First-principles data

optB88-vdW gives ordered Mg0.5Cd0.5O in Pmmn, No. 59 a lowest Γ-point phonon frequency excluding acoustic modes (imaginary reported as negative) of 101.1 cm^-1.